We ran r²SCAN on Hf<sub>2</sub>NiCu<sub>3</sub> [P4mm, #99] and found that its formation energy is -0.24 eV per atom.
When CaYPdPt [Amm2, #38] is calculated with r²SCAN, the computed bandgap is 0.00 eV.
When BaRhIr2Ga4 [R-3m] is calculated with r²SCAN, the maximum ρλ over the transport axes is 48.5 ×10⁻¹⁶ Ω m².
When α-KYW is calculated with r²SCAN, the average K Bader charge is 0.88 e, the average Y Bader charge is 2.32 e, the average W Bader charge is 3.08 e and the average O Bader charge is -1.17 e.
When Sc<sub>4</sub>Co<sub>2</sub>Rh [R-3m, #166] is calculated with r²SCAN, the PDOS(E<sub>F</sub>) of scandium 3d orbitals per eV per atom of Sc is 0.34, the PDOS(E<sub>F</sub>) of cobalt 3d orbitals per eV per atom of Co is 0.17 and the PDOS(E<sub>F</sub>) of rhodium 4d orbitals per eV per atom of Rh is 0.058.
We ran r2SCAN+rVV10 on U3Sb4 [I-43d] and found that its interband part of Im ε(ω) at a photon energy of 3 eV is 14 and its interband part of Im ε(ω) at a photon energy of 5 eV is 11.
When LaMgSn [P6<sub>3</sub>/mmc, #194] is calculated with r²SCAN, the 5d orbital population per La atom (occupied states) is 2.4, the barycentre of the filled part of the La 5d band referenced to the Fermi energy is -1.70 eV, the 4f orbital population per La atom (occupied states) is 0.1, the barycentre of the filled part of the La 4f band referenced to the Fermi energy is -1.33 eV, the 5s orbital population per Sn atom (occupied states) is 1.5 and the barycentre of the filled part of the Sn 5s band referenced to the Fermi energy is -7.46 eV.
When Li<sub>2</sub>CeCuCl<sub>8</sub> [P-1, #2] is calculated with r2SCAN+rVV10, the total magnetic moment per atom is 0.00 μB/atom.
When Fr<sub>2</sub>NbAt<sub>6</sub> [I4/mmm, #139] is calculated with r2SCAN+rVV10, the m<sub>e</sub>* (DOS) is 3.3 mₑ, the electron effective density of states (Nc) at 300 K is 1.5e+20 per cm³, the energy offset of the next same-spin conduction band is 0.00 eV, the m<sub>h</sub>* is 2.0 mₑ, the m<sub>dh</sub>* is 2.7 mₑ and the effective density of states at the valence band edge at 300 K is 1.1e+20 per cm³.
We ran r2SCAN with spin–orbit coupling on MgZrN<sub>2</sub> [I4<sub>1</sub>/amd, #141] and found that its SO split-off energy is 0.063 eV, its spin-orbit-induced spin splitting in the valence band is 0.00 meV, its valence-band spin-splitting constant is 0.00 eV Å, its CB spin splitting is 0.00 meV and its spin-splitting strength α in the conduction band is 0.00 eV Å.
We ran r²SCAN on MgNi<sub>3</sub>B<sub>2</sub> [P6<sub>4</sub>22, #181] and found that its free-carrier plasma energy without interband screening is 1.87 eV, its minimum unscreened ħω_p over polarizations is 1.65 eV, its ħω of the lowest plasmon is 20.32 eV, its −ε<sub>1</sub>/ε<sub>2</sub> at 633 nm is 0.27, its α<sub>s</sub> (opaque sample) is 44 % and its visible light transmittance of a 10 nm film is 30 %.
When LaAu<sub>8</sub>Zn<sub>4</sub> [I4/mmm, #139] is calculated with r²SCAN, the Re ε<sub>r</sub> at 633 nm wavelength is -18 and the ε<sub>2</sub> at 633 nm is 14.
When Ca<sub>2</sub>Rh<sub>4</sub>PtSb<sub>3</sub> [P-4m2, #115] is calculated with r²SCAN, the DOS at the Fermi level is 0.76 per eV per atom.
When AcNbO<sub>4</sub> [I4<sub>1</sub>/a, #88] is calculated with r²SCAN, the average volume of actinium atoms by Bader partitioning is 20.7 Å³, the average volume of niobium atoms by Bader partitioning is 10.6 Å³ and the average volume of oxygen atoms by Bader partitioning is 15.1 Å³.
When Y<sub>3</sub>Ru<sub>2</sub>Au [P4/mmm, #123] is calculated with r²SCAN, the average volume of yttrium atoms by Bader partitioning is 14.8 Å³, the average volume of ruthenium atoms by Bader partitioning is 25.8 Å³ and the average volume of gold atoms by Bader partitioning is 28.2 Å³.
When Ba<sub>3</sub>PaTi<sub>2</sub>O<sub>9</sub> [P-3m1, #164] is calculated with r²SCAN, the maximum ρλ over the transport axes is 233 ×10⁻¹⁶ Ω m² and the current spin polarization is 100 %.
When La<sub>2</sub>AgZn<sub>16</sub> [R3m, #160] is calculated with r²SCAN, the mean atomic volume is 16.5 Å³ per atom.
When SrCa<sub>3</sub>Pd [Amm2, #38] is calculated with r²SCAN, the intensity reflection coefficient at 450 nm is 50 %, the intensity reflection coefficient at 550 nm is 65 %, the intensity reflection coefficient at 633 nm is 73 % and the intensity reflection coefficient at 650 nm is 73 %.
When lead monoxide [Pmn2<sub>1</sub>, #31] is calculated with r2SCAN+rVV10, the C<sub>11</sub> is 112 GPa, the C<sub>12</sub> is 11.6 GPa, the C<sub>13</sub> is 11.5 GPa, the C<sub>22</sub> is 37.1 GPa, the C<sub>23</sub> is 11.6 GPa and the C<sub>33</sub> is 49.8 GPa.
We ran r²SCAN on Sc<sub>5</sub>Ag<sub>4</sub>Ga [P4/mmm, #123] and found that its average Sc Bader charge is 1.52 e, its average Ag Bader charge is -1.53 e and its average Ga Bader charge is -1.49 e.
When C10H10CoI [Cmcm] is calculated with r2SCAN+rVV10, the 3d orbital population per Co atom (occupied states) is 7.5, the centroid of the occupied Co 3d PDOS (E<sub>VBM</sub> = 0) is -2.04 eV, the 2p orbital population per C atom (occupied states) is 3.0, the 1s orbital population per H atom (occupied states) is 0.7, the centroid of the occupied H 1s PDOS (E<sub>VBM</sub> = 0) is -7.11 eV and the 5p orbital population per I atom (occupied states) is 5.8.
We ran r2SCAN+U+rVV10 on MnGe2Br6 [C2/m] and found that its formation energy is -0.78 eV per atom.
When TaNb<sub>14</sub>Rh [Cmmm, #65] is calculated with r²SCAN, the free-carrier plasma energy without interband screening is 5.96 eV, the minimum unscreened ħω_p over polarizations is 5.13 eV, the ħω of the lowest plasmon is 10.90 eV, the −ε<sub>1</sub>/ε<sub>2</sub> at 633 nm is 0.36, the α<sub>s</sub> (opaque sample) is 30 % and the visible light transmittance of a 10 nm film is 19 %.
When Ru<sub>2</sub>AuAl<sub>3</sub> [Cmmm, #65] is calculated with r²SCAN, the shear modulus μ is 112 GPa, the elastic modulus (E) is 282 GPa, the Poisson's ratio (μ) is 0.26, the ρ<sub>calc</sub> is 9.57 g/cm^3, the hydrostatic bulk modulus is 199 GPa and the universal elastic anisotropy index is 0.03.
When TcHBrCl6 [P1] is calculated with r2SCAN+rVV10 shifted to the HSE06 gap, the refractive index in the long-wavelength limit is 2.05, the electronic part of the relative permittivity (ε<sub>el</sub>) is 4.19, the optical constant n at 589 nm is 2.18, the long-wavelength birefringence is 0.452, the birefringence value (Δn) at λ = 589 nm is 0.566 and the optical absorption edge at 1 μm⁻¹ (direct transitions only) is 2.74 eV.
When MgAuZn [P-62m, #189] is calculated with r²SCAN, the plasma frequency ω<sub>p</sub> is 6.03 eV, the rms band velocity at the Fermi level is 9.99 ×10⁵ m/s, the ρλ is 14.1 ×10⁻¹⁶ Ω m², the minimum plasma frequency is 5.89 eV, the highest plasma frequency ω<sub>p</sub> in any direction is 6.31 eV and the resistivity–mean free path product along the best axis is 12.6 ×10⁻¹⁶ Ω m².
We ran r²SCAN on Sr<sub>3</sub>Fe<sub>3</sub>N<sub>5</sub> [P-1, #2] and found that its shear modulus μ is 45.6 GPa, its elastic modulus (E) is 119 GPa, its Poisson's ratio (μ) is 0.30, its ρ<sub>calc</sub> is 5.11 g/cm^3, its hydrostatic bulk modulus is 100 GPa and its universal elastic anisotropy index is 1.1.
When Mg<sub>2</sub>GaNbN<sub>4</sub> [Pmn2<sub>1</sub>, #31] is calculated with r²SCAN, the magnesium electric field gradient (V<sub>zz</sub>) is -0.82 ×10²¹ V/m², the Mg quadrupolar asymmetry parameter η<sub>Q</sub> is 0.52, the magnitude of the Mg quadrupole coupling constant is 3.93 MHz, the highest pure quadrupole resonance frequency of magnesium is 1.13 MHz, the gallium electric field gradient (V<sub>zz</sub>) is -1.77 ×10²¹ V/m² and the Ga quadrupolar asymmetry parameter η<sub>Q</sub> is 0.48.
When Hf<sub>2</sub>Co<sub>3</sub>Ga [P6<sub>3</sub>/mmc, #194] is calculated with r2SCAN with spin–orbit coupling, the MAE/V is -2.31 MJ/m³ and the magnetic anisotropy energy (MAE) is -0.41 meV per magnetic atom.
We ran r2SCAN+U on K<sub>2</sub>NpSnBr<sub>8</sub> [P2/m, #10] and found that its total magnetic moment per atom is 0.25 μB/atom.
We ran r²SCAN on Ag<sub>5</sub>GaAl<sub>2</sub> [Immm, #71] and found that its hyperbolic bandwidth is 0.00 eV and its ⟨ε<sub>2</sub>^inter⟩ (800–2500 nm) is 52.
We ran r²SCAN on PaRu3H [Pm-3m] and found that its protactinium electric field gradient (V<sub>zz</sub>) is 0.00 ×10²¹ V/m², its ruthenium electric field gradient (V<sub>zz</sub>) is -5.52 ×10²¹ V/m², its Ru quadrupolar asymmetry parameter η<sub>Q</sub> is 0.00, its magnitude of the Ru quadrupole coupling constant is 61.4 MHz, its highest pure quadrupole resonance frequency of ruthenium is 18.4 MHz and its hydrogen electric field gradient (V<sub>zz</sub>) is 0.00 ×10²¹ V/m².